Calculated properties

| Formula | Symmetry | System | Theory | Remark | Substitution energy [eV] |
|---|---|---|---|---|---|
| scheelite-type ScVO₄ | - | Ni on the vanadium site (Ni_V), sublattice concentration 1/4 | SCAN+rVV10 | doubtful: it includes the strain energy of another functional's geometry | 9.10 |
| Sr₂Al₃Sn | R-3m | Ca on the Sr site (CaSr), sublattice concentration 1/8 | r²SCAN+D3(BJ) | doubtful: it includes the strain energy of another functional's geometry | -0.01 |
| Cd₃HgS₄ | P-43m | Zn on the Hg site (ZnHg), sublattice concentration 1/4 | MS0 | doubtful | -1.27 |
| W3S4Te2 | Cm | Mo substituting for W (next to 5 S and 1 Te), 1 in 9 | rVV10 | - | -0.34 |
| Y₃Sc₂Al₂N₇ | C2/m | O on the N site (ON) (next to 3 Al and 3 Y), sublattice concentration 1/21 | r²SCAN | doubtful: it includes the strain energy of another functional's geometry | -2.95 |
| TaWS₃Se | P1 | Cl on the Se site (ClSe) (next to 2 Ta and 1 W), sublattice concentration 1/4 | r²SCAN | doubtful: it includes the strain energy of another functional's geometry | -0.91 |
| Ta3Si5C8 | Pm | In substituting for Si (site 3 of 5), 1 in 10 | r²SCAN+SOC | doubtful: it includes the strain energy of another functional's geometry | 1.15 |
| La4RuZn2 | C2/m | Pd substituting for Ru, 1 in 4 | r²SCAN | - | -0.51 |
| Nb₃Au₂ | I4/mmm | Mn on the Au site (MnAu), sublattice concentration 1/10 | HSE | doubtful: it includes the strain energy of another functional's geometry | 0.77 |
| tavorite LiFeSO4F | P-1 | Te substituting for S, 1 in 4 | GGA-PBEsol | - | 1.58 |
| La2Au3Zn4Ga | P-4m2 | In substituting for Zn (site 1 of 3), 1 in 16 | r²SCAN+SOC | doubtful: it includes the strain energy of another functional's geometry | -0.13 |
| Ti2NbIn | Fm-3m | Mn substituting for Ti, 1 in 16 | r²SCAN | doubtful: the cells may be in different spin or electronic states, so their differences needn't come from the stated change | 0.04 |